## EuSb₂Zr (space group R-3m)
hybrid DFT (HSE06) results
calculated band gap: 0.00 eV

## In₄SbTe₃ (space group I4/mmm)
r2SCAN+rVV10 results
energy of formation: -0.34 eV per atom

## Li2NpTiS4 (space group P2/m)
DFT (r2SCAN) results
energy of formation: -1.72 eV per atom

## barium chromate (space group Pnma)
DFT (r2SCAN) results
energy of formation: -2.58 eV per atom
measured: formation enthalpy -1446 kJ/mol (298 K)

## Ge₂Li₄N₆Yb₃ (space group C2/m)
DFT (r2SCAN) results
plasma frequency: 0.51 eV
rms Fermi velocity: 1.41 ×10⁵ m/s
resistivity times mean free path: 407 ×10⁻¹⁶ Ω m²
lowest plasma frequency: 0.34 eV
highest plasma frequency: 0.70 eV
resistivity times mean free path along best axis: 259 ×10⁻¹⁶ Ω m²

## CuZr₃ (space group P4/mmm)
DFT (r2SCAN) results
electrons per atom (filled shells, Zr 4d): 3.1
band centre from the Fermi level (filled shells, Zr 4d): -1.57 eV
electrons per atom (filled shells, Cu 3d): 9.7
band centre from the Fermi level (filled shells, Cu 3d): -3.49 eV

## K2SbO2(PO4) (space group Pnma), 121Sb Mössbauer spectrum
DFT (r2SCAN) results
isomer shift against InSb (Sb): 7.87 mm/s
quadrupole coupling (Sb): 5.51 mm/s
field gradient Vzz (Sb): -12.6 ×10²¹ V/m²
field gradient's asymmetry (Sb): 0.83

## CuNi₂Te₃ (space group P2₁/m)
r2SCAN+rVV10 results
electrons per atom (filled shells, Te 5p): 4.3
band centre from the Fermi level (filled shells, Te 5p): -3.57 eV

## Rb2Fe(SO4)2·6H2O (space group P21/c)
r2SCAN+U results
nearest neighbours (H–O): 0.98 Å
nearest neighbours (S–O): 1.48 Å
nearest neighbours (Fe–O): 2.07 Å
nearest neighbours (Rb–O): 2.87 Å

## C₂InTaV₂ (space group P6₃/mmc)
DFT (r2SCAN) results
mean Bader charge (Ta): 1.88 e
mean Bader charge (V): 1.19 e
mean Bader charge (In): -0.48 e
mean Bader charge (C): -1.90 e

## PaRb₂S₃ (space group C2/m)
r2SCAN+rVV10 results
net moment: 0.00 μB per atom

## AsBa₂Li₂P (space group P-6m2)
r2SCAN+rVV10 results
calculated least direct gap: 1.32 eV

## Br₈CePb₂Rb (space group P2/m)
r2SCAN+U results
sizes of spin moments (with spin-orbit coupling, Ce): 1.00 μB
net spin moment (with spin-orbit coupling): 0.99 μB per formula unit

## ScHfGa6 (space group P4/mmm)
DFT (r2SCAN) results
mean Bader charge (Sc): 1.40 e
mean Bader charge (Hf): 1.31 e
mean Bader charge (Ga): -0.45 e

## Nb₃O₂₄P₆Sn (space group R3)
DFT (r2SCAN) results
other spins edge below the valence band top: 3.59 eV
other spins edge above the conduction band bottom: 0.12 eV

## C₁₃H₁₃N₃OS (space group P2₁)
r2SCAN+rVV10 results
electron density of states mass: 2.5 m_e
effective density of conduction states at 300 K: 9.8e+19 per cm³
distance to the next conduction band: 0.08 eV
hole mass: 28 m_e
hole density of states mass: 20 m_e
effective density of valence states at 300 K: 2.2e+21 per cm³

## Ca₃SnZn₂ (space group Cmmm)
DFT (r2SCAN) results
resistivity times mean free path along worst axis: 14.4 ×10⁻¹⁶ Ω m²

## Ag₃Y₂Zn (space group Fmmm)
DFT (r2SCAN) results
permittivity at 633 nm (ε1): -13
permittivity at 633 nm (ε2): 10

## Ac₂InO₆Tb (space group P2₁/c)
DFT (r2SCAN) results
nearest neighbours (In–O): 2.18 Å
nearest neighbours (Tb–O): 2.26 Å
nearest neighbours (Ac–O): 2.48 Å

## olivine FePO4 (space group Pnma)
r2SCAN+U results
elastic constant (C44): 39.4 GPa
elastic constant (C55): 47.8 GPa
elastic constant (C66): 57.3 GPa

## CrO₁₂Re₂Sr₄ (space group R-3m)
hybrid DFT (HSE06) results
calculated gap of one spin: 2.91 eV

## Ba2Au3ZnIn4 (space group P-4m2)
DFT (r2SCAN) results
electrons per atom (filled shells, In 5s): 1.5
band centre from the Fermi level (filled shells, In 5s): -5.37 eV
electrons per atom (filled shells, In 5p): 2.6
band centre from the Fermi level (filled shells, In 5p): -2.48 eV

## Ce₂Rb₂S₅ (space group Cmce)
r2SCAN+rVV10 results
gap slope with pressure: 0.5 meV/GPa
calculated gap slope with log volume: -0.02 eV
calculated least direct gap slope with log volume: -0.04 eV
hydrostatic bulk modulus: 44.9 GPa

## C₁₆H₁₂Br₂CuN₄ (space group P-1)
r2SCAN+rVV10 results
volume: 10.8 Å³ per atom